DFT (r2SCAN) gives K2IrCl5·H2O (Pnma, no. 62) a rms displacement at 298 K (O, a) of 0.135 Å, a rms displacement at 298 K (O, b) of 0.161 Å, a rms displacement at 298 K (O, c) of 0.158 Å, a rms displacement at 298 K (H, a) of 0.208 Å, a rms displacement at 298 K (H, b) of 0.186 Å and a rms displacement at 298 K (H, c) of 0.213 Å.